## Fe4TiY [F-43m]
LDA results
remark: doubtful
N(E) within ~0.2 eV of EF: 1.034 states/eV per atom
spin polarisation in the vicinity of the Fermi level: 3.78 %
maximum atom-resolved spin moment: 1.589 Bohr magnetons

## titanium nitride (TiN), at the lattice parameters of ZrN
revTPSS results
N(E) within ~0.2 eV of EF: 0.588 states/eV per atom
mean Fermi speed: 5.470 10⁵ m/s